DFT results

| Crystal | Theory | Mean free path of electrons at 300 K in r2SCAN [nm] |
|---|---|---|
| hcp Mg | phonons alone in r²SCAN, at 300 K | 26.9 |